| formula | symmetry | theory | result |
|---|---|---|---|
| tetragonal lanthanum oxytelluride | I4/mmm | r2SCAN+rVV10 | mass density 6.57 g/cc; energy of cohesion 6.67 eV atom⁻¹ |
| orthorhombic Cd3Te3O8Cl2 | P2_12_12 | r2SCAN+D4 | formation energy per atom -1.25 eV atom⁻¹ |
| monoclinic CsBa2GeS4Cl | P2_1/c | r2SCAN, of the electrons alone, at long wavelengths | birefringence Δn 0.029; RI 2.041 |
| orthorhombic lithium barium indium arsenide (LiBaInAs2) | Cmc2_1 | HSE06 | theoretical minimum vertical gap between the valence and conduction bands 0.95 eV; mass density 5.11 g/cc |